Compound  Case  Functional  Remark  Energy relative to AbbA BaaB stacking [meV per unit cell]  Interlayer spacing between the facing atomic planes [Å]
bilayer of GaSe-type GaInSe2 (Se-Ga-In-Se from the bottom) in AbbA AccA stacking  sites lettered from the bottom, anions in capitals  rev-vdW-DF2  not checked against measurements; sensitive to the choice of valence shells  73.22  3.804
bilayer of GaSe-type In2SeTe (Te-In-In-Se from the bottom) on GaSe-type In2SeTe (Se-In-In-Te from the bottom) with its upper layer shifted 1/6 of the cell's long diagonal from AbbA AccA stacking  sites lettered from the bottom, anions in capitals, AbbA BaaB is at 1/3  r2SCAN+rVV10  not checked against measurements  57.47  3.869